DFT results

* tetragonal Ni$_{5}$InP in P4/mmm, tetragonal, (101) face, Ni-terminated, with Ni and InP beneath and, on the other side, Ni-terminated, with Ni and Ni beneath: r2SCAN averaged surface energy E$_{surf}$ 1.92 J/m², average isotropic surface stress (positive = tensile) 0.3 N/m
* hexagonal Ca$_{5}$Sb$_{3}$ in P6$_{3}$/mcm, hexagonal, (10$\bar{1}$1) face, CaSb-terminated, with Ca beneath and, on the other side, Ca-terminated, with Sb beneath: r2SCAN+rVV10 averaged surface energy E$_{surf}$ 0.83 J/m², average isotropic surface stress (positive = tensile) -0.1 N/m
* Yb2Ru2O7 in Fd-3m, (110) surface, ending in half a plane of O over YbRu and, on the other side, ending in half a plane of O over YbRuO3: r2SCAN averaged surface energy E$_{surf}$ 1.66 J/m², average isotropic surface stress (positive = tensile) 0.0 N/m
* L12 Ni$_{3}$Sn in Pm$\bar{3}$m, cubic, (100) face, terminated by 2 Ni, with NiSn beneath and, on the other side, NiSn-terminated, with 2 Ni beneath: r2SCAN averaged surface energy E$_{surf}$ 2.11 J/m², average isotropic surface stress (positive = tensile) 1.8 N/m
* tetragonal MnCoGa in I4mm, tetragonal, (101) face, terminated by half a layer of Mn, with Co beneath and, on the other side, terminated by half a layer of Mn, with Ga beneath: r2SCAN averaged surface energy E$_{surf}$ 1.99 J/m², average isotropic surface stress (positive = tensile) 2.0 N/m
* orthorhombic Y$_{3}$Si$_{5}$ON$_{9}$ in Pbcm, orthorhombic, (010) face, Y-terminated, with 2 N (out of SiON$_{2}$) and 2 Y beneath and, on the other side, terminated by SiO (out of SiON$_{2}$), with 2 N beneath: r2SCAN averaged surface energy E$_{surf}$ 2.16 J/m², offset of the empty surface band minimum below the bulk CBM 0.61 eV, average isotropic surface stress (positive = tensile) -1.4 N/m
* rhombohedral BiInS$_{2}$ in R$\bar{3}$m, rhombohedral, (0001) face, S-terminated, with In beneath and, on the other side, Bi-terminated, with S beneath: r2SCAN+rVV10 averaged surface energy E$_{surf}$ 0.82 J/m², average isotropic surface stress (positive = tensile) 0.0 N/m
* tetragonal FeCo$_{3}$ in P4/mmm, tetragonal, (100) face, terminated by 2 Co, with FeCo beneath and, on the other side, FeCo-terminated, with 2 Co beneath: r2SCAN averaged surface energy E$_{surf}$ 2.81 J/m², average isotropic surface stress (positive = tensile) 2.4 N/m